First-principles data

OH-terminated amorphous InGaZnO4 (6.9 OH nm⁻²), butanethiol adsorbed, supercell area of 1.16 nm² by optB88-vdW//r2SCAN+rVV10 (remark: not checked against measurements; one patch of a glass that a learned potential made; the slab has a lower form) → molecular adsorption energy (negative if bound) -1.04 eV
hydroxylated m-ZrO2(-111) surface (4.5 bridging OH/nm²), tetrakis(dimethylamido)hafnium adsorbed on a full inhibitor layer of butylphosphonic acid (bound by BuPO3H2 + OH* → PC4H10O3* + H2O; 4.5 per nm²), supercell area of 1.33 nm² by rev-vdW-DF2//r2SCAN+rVV10 (remark: not checked against measurements; the reference layer relaxed to a lower form) → molecular adsorption energy (negative if bound) -0.63 eV
bare Ru(0001), tricarbonyl(1,3-cyclohexadiene)ruthenium adsorbed on a full inhibitor layer of bis(dimethylamino)dimethylsilane (bound by SiMe2(NMe2)2 → SiC6H17N2* + ½ H2; 1.9 per nm²), less one molecule per cell,, 1.57 nm² cell by r2SCAN+rVV10 (remark: not checked against measurements) → molecular adsorption energy (negative if bound) -3.84 eV
H-terminated Si(110) (one H per top-layer Si atom), SiH3Cl adsorbed, supercell area of 1.25 nm² by rev-vdW-DF2//r2SCAN+rVV10 (remark: not checked against measurements) → molecular adsorption energy (negative if bound) -0.22 eV
bare W(110) slab, tetrakis(tert-butoxo)hafnium adsorbed on a full inhibitor layer of trimethoxy(propyl)silane (bound by Si(nPr)(OMe)3 → SiC5H13O2* + CH2O* + ½ H2; 2.0 per nm²), supercell area of 1.48 nm² by r2SCAN+rVV10 (remark: not checked against measurements) → molecular adsorption energy (negative if bound) -1.07 eV
bare Mo(110) slab, tetrakis(dimethylamido)molybdenum adsorbed on a full inhibitor layer of aniline (bound by aniline → C6H6N* + ½ H2; 2.6 per nm²), supercell area of 1.54 nm² by optB88-vdW//r2SCAN+rVV10 (remark: not checked against measurements) → molecular adsorption energy (negative if bound) -0.90 eV
amorphous HfO2 with 6.7 OH per nm², tetrakis(dimethylamido)hafnium adsorbed on a full inhibitor layer of pivalic acid (bound by tBuCOOH + OH* → C5H9O2* + H2O; 3.3 per nm²), 1.19 nm² cell by ωB97M-V//r2SCAN+rVV10 (remark: not checked against measurements; one patch of a glass that a learned potential made) → molecular adsorption energy (negative if bound) -0.72 eV
Si0.5Ge0.5(100)-2×1 surface with one hydrogen atom bonded to each end of every dimer, aniline adsorbed, supercell area of 1.22 nm² by rev-vdW-DF2//r2SCAN+rVV10 (remark: not checked against measurements; one random arrangement of the alloy) → molecular adsorption energy (negative if bound) -0.39 eV
OH-terminated amorphous Al2O3 (7.2 OH nm⁻²), bis(ethylcyclopentadienyl)ruthenium adsorbed on a full inhibitor layer of butylphosphonic acid (bound by BuPO3H2 + OH* → PC4H10O3* + H2O; 5.4 per nm²), less one molecule per cell,, supercell area of 1.11 nm² by rev-vdW-DF2//r2SCAN+rVV10 (remark: not checked against measurements; one patch of a glass that a learned potential made; the reference layer relaxed to a lower form; the slab has a lower form) → molecular adsorption energy (negative if bound) -0.74 eV
amorphous SiO2 with 4.1 OH per nm², bis(ethylcyclopentadienyl)ruthenium adsorbed on a full inhibitor layer of benzotriazole (bound by benzotriazole + OH* → C6H4N3* + H2O; 2.1 per nm²), less one molecule per cell,, 1.45 nm² cell by r2SCAN+rVV10 (remark: not checked against measurements; a better pose may have been missed; one patch of a glass that a learned potential made; the reference layer relaxed to a lower form; the slab has a lower form) → molecular adsorption energy (negative if bound) -0.88 eV
amorphous WO3 with 4.1 OH per nm² (a model of tungsten's native oxide), acetylacetone (enol) adsorbed, 1.46 nm² cell by ωB97M-V//r2SCAN+rVV10 (remark: not checked against measurements; one patch of a glass that a learned potential made) → molecular adsorption energy (negative if bound) -1.10 eV
wz-CoO(0001) with 5.7 bridging OH nm⁻², as a model of the native oxide on cobalt, tricarbonyl(2,3-dimethylbutadiene)ruthenium adsorbed, supercell area of 1.40 nm² by r2SCAN+rVV10 (remark: not checked against measurements) → molecular adsorption energy (negative if bound) -0.79 eV